Simulation summary

Formula	Space group	Case	Method	Cell spin magnetic moment [Bohr magnetons]	Largest single-site spin moment (m$_{max}$) [Bohr magnetons]
Rb2VMnF6	Fm-3m	Ti substituting for V, 1 in 4	DSH	9	4.711